Computed values

optB88-vdW//r2SCAN+rVV10 predicts that Mo(CO)6 adsorbed on a full inhibitor layer of iodoethane (bound by EtI → C2H5* + I*; 1.7 per nm²) on clean TiN(100) (1.78 nm² of surface per supercell) (remark: not checked against measurements; its electronic state is in doubt) has an E_ads of the molecule (negative = bound) of -1.34 eV.
ωB97M-V//r2SCAN+rVV10 gives tetrakis(dimethylamido)hafnium adsorbed on a full inhibitor layer of (dimethylamino)trimethylsilane (bound by SiMe3(NMe2) + H* → SiC3H9* + C2H7N; 3.1 per nm²), less one molecule per cell, on OH-covered m-HfO2(-111) (terminal hydroxyls: 2.3 nm⁻², bridging hydroxyls: 2.3 nm⁻²) (1.31 nm² of surface per supercell) (remark: not checked against measurements; the reference layer relaxed to a lower form) an E_ads of the molecule (negative = bound) of -0.83 eV.
RPBE//r2SCAN+rVV10 predicts that H2 adsorbed on a full inhibitor layer of ethanol (bound by EtOH → C2H5O* + ½ H2; 5.4 per nm²) on bare Co(0001) (1.47 nm² cell) (remark: r2SCAN+rVV10 missed its lab check on layers' densities and losses; a bond of the adsorbed molecule is much longer than in the gas) has an E_ads of the molecule (negative = bound) of 0.27 eV.
r2SCAN+rVV10 gives tricarbonyl(trimethylenemethane)ruthenium adsorbed on a full inhibitor layer of (3-aminopropyl)triethoxysilane (bound by APTES → SiC9H22NO3* + ½ H2; 1.3 per nm²) on bare ruthenium(0001) (1.57 nm² of surface per supercell) (remark: not checked against measurements; it binds more strongly between the inhibitors) an E_ads of the molecule (negative = bound) of -0.61 eV.
r2SCAN+rVV10 gives MoCl5 adsorbed on a full inhibitor layer of CF3C2H4SH (bound by CF3C2H4SH → C3H4SF3* + ½ H2; 5.9 per nm²) on bare molybdenum(110) (1.54 nm² of surface per supercell) (remark: not checked against measurements) an E_ads of the molecule (negative = bound) of -0.51 eV.
HSE06-D3(BJ)//r2SCAN+rVV10 gives tricarbonyl(2,3-dimethylbutadiene)ruthenium adsorbed on OH-functionalized 4H-SiC(0001) with one group on each top-layer Si atom (0.98 nm² of surface per supercell) (remark: not checked against measurements; on the hexagonally stacked one of this polytype's two terraces) an E_ads of the molecule (negative = bound) of -0.62 eV.
r2SCAN+rVV10 gives MoCl5 adsorbed on Si-OH/Ge-H-terminated Si0.5Ge0.5(100), every dimer having OH on its Si and H on its Ge, on alternate sides of the row (1.22 nm² of surface per supercell) (remark: not checked against measurements; one random arrangement of the alloy) an E_ads of the molecule (negative = bound) of -1.66 eV.
optB88-vdW//r2SCAN+rVV10 gives HfCl4 adsorbed on a full inhibitor layer of butylphosphonic acid (bound by BuPO3H2 → PC4H10O3* + ½ H2; 4.8 per nm²) on bare platinum(111) (1.67 nm² of surface per supercell) (remark: not checked against measurements; includes a rearrangement of the surface) an E_ads of the molecule (negative = bound) of -0.95 eV.
optB88-vdW//r2SCAN+rVV10 gives HfCl4 adsorbed on a full inhibitor layer of benzoic acid (bound by PhCOOH + OH* → C7H5O2* + H2O; 3.4 per nm²), less one molecule per cell, on amorphous SiO2 surface bearing 4.1 OH groups per nm² (1.45 nm² of surface per supercell) (remark: not checked against measurements; one patch of a glass that a learned potential made; the slab has a lower form) an E_ads of the molecule (negative = bound) of -1.60 eV.
HSE06-D3(BJ)//r2SCAN+rVV10 predicts that H2 adsorbed on AlN(0001), with NH2 on three in four of the top Al atoms and NH3 on the rest, carrying the product of Ru(chd)(CO)3 → Ru(chd)(CO)2* + CO (1.00 nm² of surface per supercell) (remark: not checked against measurements; the polar slab has an unscreened field) has an E_ads of the molecule (negative = bound) of -0.26 eV.
rev-vdW-DF2//r2SCAN+rVV10 gives (tert-butylimido)tris(dimethylamido)tantalum adsorbed on a full inhibitor layer of aniline (bound by aniline → C6H6N* + ½ H2; 2.7 per nm²), less one molecule per cell, on bare tungsten(110) (1.48 nm² of surface per supercell) (remark: not checked against measurements; its electronic state is in doubt) an E_ads of the molecule (negative = bound) of -1.01 eV.
RPBE//r2SCAN+rVV10 gives pentakis(dimethylamido)tantalum adsorbed on bare TaN(100), cubic phase, distorted (1.54 nm² of surface per supercell) (remark: not checked against measurements; its electronic state is in doubt; the adsorbed molecule has a nearly broken bond; the ideal slab's distortion is peculiar to this cell) an E_ads of the molecule (negative = bound) of 1.14 eV.
optB88-vdW//r2SCAN+rVV10 gives tetraisopropoxohafnium adsorbed on a full inhibitor layer of acetic acid (bound by AcOH → C2H3O2* + ½ H2; 6.7 per nm²), less one molecule per cell, on bare Cu(111) (1.48 nm² cell) (remark: not checked against measurements) an E_ads of the molecule (negative = bound) of -1.13 eV.
r2SCAN+rVV10 predicts that H2O adsorbed on a full inhibitor layer of acetylacetone (enol) (bound by Hacac → C5H7O2* + H*; 2.6 per nm²) on bare TiSi2(001) in the C54 phase (1.57 nm² of surface per supercell) (remark: this method missed its lab check on layers' densities and losses; includes a rearrangement of the surface; the slab has a lower form) has an E_ads of the molecule (negative = bound) of -0.56 eV.
rev-vdW-DF2//r2SCAN+rVV10 gives bis(ethylcyclopentadienyl)ruthenium adsorbed on a full inhibitor layer of 3-hexyne (bound by hexyne + H* → C6H11*; 2.8 per nm²) on Cu2O(100) with 5.6 bridging OH per 100 Å² (model for the native oxide on copper) (1.43 nm² of surface per supercell) (remark: not checked against measurements) an E_ads of the molecule (negative = bound) of -0.63 eV.
HSE06-D3(BJ)//r2SCAN+rVV10 predicts that bis(cyclopentadienyl)ruthenium adsorbed on amorphous Si3N4 bearing 4.3 fluorine atoms and 4.3 NH groups per square nanometer (1.16 nm² of surface per supercell) (remark: not checked against measurements; one patch of a glass that a learned potential made; the slab has a lower form) has an E_ads of the molecule (negative = bound) of -0.78 eV.
RPBE//r2SCAN+rVV10 gives MoO2Br2 adsorbed on disordered RuO2 layer on Ru(0001), with 3.8 OH per nm² (a model of ruthenium's native oxide) (1.57 nm² of surface per supercell) (remark: not checked against measurements; includes a change of the surface's moments; its electronic state is in doubt; one patch of a glass that a learned potential made; the adsorbed molecule has a nearly broken bond) an E_ads of the molecule (negative = bound) of -0.09 eV.
r2SCAN+rVV10 gives H2 adsorbed on amorphous MoO3 with 4.1 OH per nm² (a model of molybdenum's native oxide), carrying the product of Ru(dmbd)(CO)3 → Ru(dmbd)(CO)2* + CO (1.46 nm² cell) (remark: not checked against measurements; one patch of a glass that a learned potential made; the precursor's own reaction is doubtful) an E_ads of the molecule (negative = bound) of -0.14 eV.
HSE06-D3(BJ)//r2SCAN+rVV10 gives H2 adsorbed on a full inhibitor layer of 3-hexyne (bound by hexyne + H* → C6H11*; 2.7 per nm²) on amorphous WO3 with 4.1 OH per nm² (a model of tungsten's native oxide) (1.46 nm² cell) (remark: r2SCAN+rVV10 missed its lab check on layers' densities and losses; one patch of a glass that a learned potential made) an E_ads of the molecule (negative = bound) of -0.04 eV.
HSE06-D3(BJ)//r2SCAN+rVV10 gives MoCl5 adsorbed on a full inhibitor layer of ethanol (bound by EtOH + OH* → C2H5O* + H2O; 4.5 per nm²), less one molecule per cell, on hydroxylated monoclinic ZrO2(-111), with 4.5 bridging OH per nm² (1.33 nm² cell) (remark: not checked against measurements; includes a rearrangement of the surface) an E_ads of the molecule (negative = bound) of -2.07 eV.
r2SCAN+rVV10 predicts that tricarbonyl(trimethylenemethane)ruthenium adsorbed on a full inhibitor layer of (dimethylamino)trimethylsilane (bound by SiMe3(NMe2) + H* → SiC3H9* + C2H7N; 2.8 per nm²), less one molecule per cell, on wz-CoO(0001) with 5.7 bridging OH nm⁻², as a model of the native oxide on cobalt (1.40 nm² of surface per supercell) (remark: not checked against measurements) has an E_ads of the molecule (negative = bound) of -0.84 eV.